Fr3AtI2Br3Cl3 (space group Cm, No. 8) was studied in DFT-HSE06 (remark: doubtful: it includes the strain energy of another functional's geometry), where its excess enthalpy over a mechanical mixture of R3m FrIBrCl and R3m FrAtBrCl equals -0.072 meV atom⁻¹.